Q: What does r²SCAN with spin–orbit coupling give for monoclinic F5NaPt in #15?
A: The r2SCAN-calculated gap including spin-orbit effects is 0.94 eV.

Q: What does r2SCAN give for monoclinic In2Sn2Sr3 in #12?
A: The formation energy per atom is -0.7 eV/atom.

Q: What does r²SCAN+rVV10 give for monoclinic C9H8N2O in #4?
A: The valence-band separation E_v1 − E_v2 is 0.00 eV.

Task: estimate the r²SCAN+rVV10 result for GeO in Pca21.
Answer: incompressibility 24 GPa

Task: estimate the r²SCAN+rVV10 result for monoclinic Ba6FGe2N in #14.
Answer: electron effective mass in a direction tilted 9 degrees from the perpendicular to the ab plane 0.40 m_0, electron effective mass along [010] 0.60 m_0 and electron effective mass along a direction 9° from [100] 1.7 m_0

Q: What does r²SCAN shifted to the HSE06 gap with spin–orbit coupling give for monoclinic K3N6NpTh2 in #12?
A: The calculated blueshift of the absorption onset from the bandgap is 0.05 eV, the direct absorption onset at α = 10 μm⁻¹ is 2.91 eV, the direct optical absorption coefficient α at λ = 589 nm is 3.0 per μm and the theoretical maximum power conversion efficiency of a 0.5 μm thick solar cell from direct absorption is 21.0 %.

Task: estimate the r²SCAN+rVV10 result for ZrICl2 in Cmcm.
Answer: calculated lowest direct bandgap 0.47 eV

Task: estimate the r²SCAN+rVV10 result for monoclinic CeKPdSe3 in #11.
Answer: unscreened Drude plasma frequency ħω_p 1.36 eV, minimum unscreened ħω_p over polarizations 0.18 eV, lowest plasmon frequency 12.59 eV, onset of interband transitions 0.31 eV, total solar absorptance of an opaque surface 73 % and T_lum (film thickness 10 nm) 57 %

Q: What does r2SCAN give for hexagonal ordered TiSb0.5P0.5 in #194?
A: The product of resistivity and electron mean free path along the least favourable axis is 36.2 ×10⁻¹⁶ Ω m².

Q: What does r²SCAN shifted to the HSE06 gap give for hexagonal AlLa3MgS7 in #173?
A: The refractive index extrapolated to infinite wavelength is 2.41, the optical dielectric constant is 5.81, the refractive index at a wavelength of 589 nm is 2.53, the long-wavelength Δn is 0.038, the birefringence Δn at 589 nm is 0.042 and the reciprocal dispersive power is 16.

Q: What does r2SCAN give for TbRu3B2 in P6/mmm?
A: The ⟨q_Bader⟩(Tb) is 1.55 e, the ⟨q_Bader⟩(Ru) is -0.32 e and the ⟨q_Bader⟩(B) is -0.30 e.

Q: What does r2SCAN give for the 99Ru Mössbauer spectrum of monoclinic Ir6Ru2V in #12?
A: The Ru isomer shift relative to Ru metal is -0.10 mm/s, the Ru quadrupole coupling constant is 0.14 mm/s, the V_zz at the Ru nucleus is 1.78 ×10²¹ V/m² and the asymmetry parameter of the electric field gradient at Ru is 0.89.

Task: estimate the r²SCAN+rVV10 result for tetragonal BaCuSe4Te2 in #121.
Answer: density 5.88 g cm⁻³

Task: estimate the r2SCAN result for cubic AlIrRuV in #216.
Answer: total magnetic moment per atom 0.2 μB/atom

Task: estimate the r2SCAN result for hexagonal CeGaMg in #189.
Answer: Drude plasma frequency 0.93 eV, r.m.s. Fermi speed 2.78 ×10⁵ m/s, figure of merit ρ_0λ 169 ×10⁻¹⁶ Ω m², ω_p,min 0.74 eV, maximum plasma frequency 1.21 eV and product of resistivity and electron mean free path along the most favourable axis 110 ×10⁻¹⁶ Ω m²

Task: estimate the r2SCAN result for trigonal C3Hf2Zr in #164.
Answer: Drude plasma frequency 3.52 eV, r.m.s. Fermi speed 7.06 ×10⁵ m/s, figure of merit ρ_0λ 29.3 ×10⁻¹⁶ Ω m², ω_p,min 3.49 eV, maximum plasma frequency 3.53 eV and product of resistivity and electron mean free path along the most favourable axis 29.1 ×10⁻¹⁶ Ω m²